We ran DFT (PBEsol) on Ag2MnF6 (C2/m) and found that its formation energy is -1.75 eV per atom.
We ran BEEF-vdW on ordered Zr₀.₈Ti₀.₂In (P4/mmm, no. 123) (remark: doubtful: it includes the strain energy of another functional's geometry) and found that its formation energy is -0.24 eV per atom.
We ran PET-OMat-S (machine-learned potential) on ordered Hf₀.₅Zr₀.₅N (P321, no. 150) and found that its formation energy is -1.57 eV per atom.
We ran DFT-LDA on Re4CrSi3 (I4/mcm) (remark: doubtful: it includes the strain energy of another functional's geometry) and found that its formation energy is -0.19 eV per atom.
We ran PET-OMat-S (machine-learned potential) on TaCaGe (P4/nmm, no. 129) and found that its formation energy is -0.41 eV per atom.
We ran DFT-LDA on Ag₅Pd₄ (I4/mmm, no. 139) (remark: doubtful: it includes the strain energy of another functional's geometry) and found that its formation energy is 0.00 eV per atom.
When Zn₅Au (P6̄2m, no. 189) is calculated with vdW-DF2 (remark: doubtful: it includes the strain energy of another functional's geometry), the formation energy is 0.10 eV per atom.
In the lab, Mg2Si (Fm-3m) shows a formation enthalpy of -63.59 kJ/mol (cubic). When cubic magnesium silicide is calculated with DFT-LDA (remark: doubtful: it includes the strain energy of another functional's geometry), the formation energy is -0.17 eV per atom.
When HgCd₄SeTe₄ (P1, no. 1) is calculated with DFT (r2SCAN), the formation energy is -0.51 eV per atom.
We ran PET-OMAD-S (machine-learned potential) on Sc₂Lu₂CS₃ (Cmmm, no. 65) and found that its formation energy is -1.63 eV per atom.
We ran DFT (PBEsol) on CoScGe (P6̄2m, no. 189) and found that its formation energy is -0.74 eV per atom.
We ran OFR2 on Cu₃NiCo₂ (P3m1, no. 156) (remark: doubtful: it includes the strain energy of another functional's geometry) and found that its formation energy is 0.08 eV per atom.
When PbAgSeF (P4/nmm, no. 129) is calculated with hybrid DFT (HSE06), the formation energy is -1.10 eV per atom.
We ran r2SCAN+rVV10 on FeTi₄ (I4/m, no. 87) and found that its formation energy is -0.06 eV per atom.
When SnAl₂I₆ (R3, no. 146) is calculated with r2SCAN+D3(BJ), the formation energy is -0.84 eV per atom.
When TiTaMo2 (Cmcm) is calculated with DFT (r2SCAN), the formation energy is -0.10 eV per atom.
When BiSb2As5Te6 (Pm) is calculated with MACE-MPA-0 (machine-learned potential), the formation energy is -0.03 eV per atom.
When ordered CdS₀.₂Se₀.₈ (I4̄m2, no. 119) is calculated with SCAN+rVV10 (remark: doubtful: it includes the strain energy of another functional's geometry), the formation energy is -0.69 eV per atom.
We ran DFT (PBEsol) on W₃Ta₄ (Cm, no. 8) and found that its formation energy is -0.08 eV per atom.
We ran MACE-MPA-0+D3(BJ) (machine-learned potential) on Pb2TiSnO6 (I4mm) and found that its formation energy is -2.06 eV per atom.
When Ba₂SeH₂ (P3̄m1, no. 164) is calculated with DFT (PBEsol), the formation energy is -1.13 eV per atom.
When ReAgKBr₅Cl (P1, no. 1) is calculated with DFT (PBEsol), the formation energy is -0.76 eV per atom.
When AuAg₃Ca₂Ge₂S₈ (P2, no. 3) is calculated with BLYP (remark: doubtful: it includes the strain energy of another functional's geometry), the formation energy is -0.73 eV per atom.
When MgBiO3 (R-3) is calculated with DFT (r2SCAN), the formation energy is -1.75 eV per atom.
When TlHf₂C (P6₃/mmc, no. 194) is calculated with DFT (PBEsol), the formation energy is -0.71 eV per atom.
We ran r2SCAN+D3(BJ) on a 2D sheet of ordered GaTe₀.₅S₀.₅ (C2/m, no. 12) (thickness 1 layer) and found that its formation energy is -0.54 eV per atom.
When HgCdMg₂SeTe₃ (Pm, no. 6) is calculated with BLYP+D3, the formation energy is -0.74 eV per atom.
When Al₅Ga₃PAs₇ (Pm, no. 6) is calculated with DFT (r2SCAN), the formation energy is -0.58 eV per atom.
When Zn₅Au₂Ca (Immm, no. 71) is calculated with r2SCAN+SOC (remark: doubtful: it includes the strain energy of another functional's geometry), the formation energy is -0.35 eV per atom.
We ran SOGGA on Al₄NiIr₂Ru (P4mm, no. 99) (remark: doubtful: it includes the strain energy of another functional's geometry) and found that its formation energy is -0.81 eV per atom.
When Pd₅Ge (C2/m, no. 12) is calculated with DFT (r2SCAN), the formation energy is -0.32 eV per atom.
When Ag8Sn (I4/mmm) is calculated with MS-B86bl, the formation energy is -0.02 eV per atom.